[r2SCAN meta-GGA] In3Ga11 [Immm]: plasma frequency ωp = 6.85 eV, rms band velocity at the Fermi level = 9.49 ×10⁵ m/s, ρλ = 10.9 ×10⁻¹⁶ Ω m², minimum unscreened plasma frequency = 5.76 eV, highest plasma frequency ωp in any direction = 8.00 eV, ρ × λ (best axis) = 8.70 ×10⁻¹⁶ Ω m²
[r2SCAN meta-GGA] Sc4MgO (scandium magnesium oxide) [C2/c]: plasma frequency ωp = 1.63 eV, rms band velocity at the Fermi level = 1.52 ×10⁵ m/s, ρλ = 31.0 ×10⁻¹⁶ Ω m², minimum unscreened plasma frequency = 1.37 eV, highest plasma frequency ωp in any direction = 1.91 eV, ρ × λ (best axis) = 24.2 ×10⁻¹⁶ Ω m²
[r2SCAN meta-GGA] intermetallic HfCu2Ga3 [Cmmm]: plasma frequency ωp = 5.75 eV, rms band velocity at the Fermi level = 7.91 ×10⁵ m/s, ρλ = 12.6 ×10⁻¹⁶ Ω m², minimum unscreened plasma frequency = 4.05 eV, highest plasma frequency ωp in any direction = 7.16 eV, ρ × λ (best axis) = 7.87 ×10⁻¹⁶ Ω m²
[r2SCAN+rVV10] ScCr2Te4 [C2/m]: plasma frequency ωp = 1.68 eV, rms band velocity at the Fermi level = 2.83 ×10⁵ m/s, ρλ = 53.1 ×10⁻¹⁶ Ω m², minimum unscreened plasma frequency = 1.50 eV, highest plasma frequency ωp in any direction = 1.81 eV, ρ × λ (best axis) = 45.4 ×10⁻¹⁶ Ω m²
[r2SCAN meta-GGA] CaBi3O6 (calcium bismuth oxide) [R-3]: plasma frequency ωp = 2.72 eV, rms band velocity at the Fermi level = 4.34 ×10⁵ m/s, ρλ = 29.2 ×10⁻¹⁶ Ω m², minimum unscreened plasma frequency = 1.05 eV, highest plasma frequency ωp in any direction = 4.48 eV, ρ × λ (best axis) = 11.2 ×10⁻¹⁶ Ω m²
[r2SCAN meta-GGA] intermetallic Mg2Ir2Al3 [C2/m]: plasma frequency ωp = 4.57 eV, rms band velocity at the Fermi level = 6.01 ×10⁵ m/s, ρλ = 15.0 ×10⁻¹⁶ Ω m², minimum unscreened plasma frequency = 3.48 eV, highest plasma frequency ωp in any direction = 5.39 eV, ρ × λ (best axis) = 12.0 ×10⁻¹⁶ Ω m²
[r2SCAN meta-GGA] ordered Hf0.5Zr4.5In [P4/mmm]: plasma frequency ωp = 2.78 eV, rms band velocity at the Fermi level = 2.80 ×10⁵ m/s, ρλ = 18.6 ×10⁻¹⁶ Ω m², minimum unscreened plasma frequency = 2.32 eV, highest plasma frequency ωp in any direction = 2.99 eV, ρ × λ (best axis) = 15.8 ×10⁻¹⁶ Ω m²
[r2SCAN meta-GGA] intermetallic Ni2IrPd [P4/mmm]: plasma frequency ωp = 3.92 eV, rms band velocity at the Fermi level = 3.08 ×10⁵ m/s, ρλ = 11.5 ×10⁻¹⁶ Ω m², minimum unscreened plasma frequency = 1.88 eV, highest plasma frequency ωp in any direction = 4.62 eV, ρ × λ (best axis) = 8.45 ×10⁻¹⁶ Ω m²
[r2SCAN meta-GGA] intermetallic BaCaLa [P4/nmm]: plasma frequency ωp = 1.86 eV, rms band velocity at the Fermi level = 2.57 ×10⁵ m/s, ρλ = 39.3 ×10⁻¹⁶ Ω m², minimum unscreened plasma frequency = 0.93 eV, highest plasma frequency ωp in any direction = 2.19 eV, ρ × λ (best axis) = 28.6 ×10⁻¹⁶ Ω m²
[r2SCAN meta-GGA] intermetallic MnNiAu [Imm2]: plasma frequency ωp = 3.67 eV, rms band velocity at the Fermi level = 4.76 ×10⁵ m/s, ρλ = 18.7 ×10⁻¹⁶ Ω m², minimum unscreened plasma frequency = 2.30 eV, highest plasma frequency ωp in any direction = 4.40 eV, ρ × λ (best axis) = 14.2 ×10⁻¹⁶ Ω m²
[r2SCAN meta-GGA] NaRh2O4 [Pnma]: plasma frequency ωp = 0.40 eV, rms band velocity at the Fermi level = 0.75 ×10⁵ m/s, ρλ = 267 ×10⁻¹⁶ Ω m², minimum unscreened plasma frequency = 0.33 eV, highest plasma frequency ωp in any direction = 0.43 eV, ρ × λ (best axis) = 235 ×10⁻¹⁶ Ω m²
[r2SCAN meta-GGA] Zr5ZnSi3 (zirconium zinc silicide) [P63/mcm]: plasma frequency ωp = 2.97 eV, rms band velocity at the Fermi level = 2.79 ×10⁵ m/s, ρλ = 17.7 ×10⁻¹⁶ Ω m², minimum unscreened plasma frequency = 1.99 eV, highest plasma frequency ωp in any direction = 4.31 eV, ρ × λ (best axis) = 9.38 ×10⁻¹⁶ Ω m²